DFT results

compound & symmetry & theory & result \\
\hline
HfTiMnFe & P4mm, No. 99 & r2SCAN & number of 3d electrons per iron atom in filled states 6.9; E_F-referenced center of mass of the occupied Fe 3d partial DOS -1.97 eV \\
Ti₄WIr₃ & P4/mmm, No. 123 & r2SCAN & maximum ρλ over the transport axes 35.9 ×10⁻¹⁶ Ω m² \\
TbZrSb & I4/mmm, No. 139 & r2SCAN+rVV10 & compression modulus 87 GPa \\
Ba₃Zn₂Sn₂ & C2/m, No. 12 & r2SCAN & 44 component of the elastic stiffness tensor in Voigt notation 20.5 GPa; 55 component of the elastic stiffness tensor in Voigt notation 16.3 GPa; 66 component of the elastic stiffness tensor in Voigt notation 11.6 GPa; 15 component of the elastic stiffness tensor in Voigt notation 8.2 GPa; 25 component of the elastic stiffness tensor in Voigt notation -2.6 GPa; 35 component of the elastic stiffness tensor in Voigt notation 4.4 GPa \\
RbHSeO4 & P212121 & r2SCAN & electron band mass 0.65 m0 \\
Zr₆RuIr & I4/mmm, No. 139 & r2SCAN & ε_1 at 633 nm 0.70; absorptive part ε_2 of the complex permittivity for 633 nm light 27 \\
Y₅Si₂Bi & I4/mcm, No. 140 & r2SCAN & net spin moment 0.23 μB per atom \\
CsKCl₆ & P2/m, No. 10 & r2SCAN+rVV10 & mean atomic volume 28.4 A^3/atom \\
CsRb₃Br₄ & Pm3̄m, No. 221 & r2SCAN & E_g (r2SCAN, no SOC) 4.83 eV \\
BaSiN₂ & Pnma, No. 62 & r2SCAN+SOC & valence-band spin-splitting energy 0.00 meV; linear spin-splitting coefficient for holes 0.00 eV Å; spin-orbit-induced spin splitting in the conduction band 0.00 meV; coefficient α of the linear-in-k spin splitting in the conduction band 0.00 eV Å \\
BaAsS₃ & Pna2₁, No. 33 & r2SCAN+rVV10 & average volume of barium atoms by Bader partitioning 26.5 Å³; average volume of arsenic atoms by Bader partitioning 16.8 Å³; average volume of sulfur atoms by Bader partitioning 29.3 Å³ \\
NbMoS₄ & P6̄m2, No. 187 & r2SCAN+rVV10 & Nb 4d partial density of states at the Fermi level per eV per Nb atom 0.55; Mo 4d partial density of states at the Fermi level per eV per Mo atom 0.070; S 3p partial density of states at the Fermi level per eV per S atom 0.052 \\